Computed values

formula & case & theory & remark & work function [eV] \\
\hline
Bi$_2$Se$_3$ (bismuth(III) selenide) & antimony atom occupying a selenium lattice site (3-fold site) in a sheet, 16.7% Sb-doped & r2SCAN+rVV10 & doubtful & 5.3 \\
HfNi4As2 & (001) film, about 8 Å thick (on the ordered crystal's own axes), with Co for the outermost Ni & DFT-PBE & - & 4.6 \\